{"compound": "C4H6AgN3O5", "space_group": "Pnma", "method": "r2SCAN+rVV10", "average volume per atom [A^3/atom]": 10}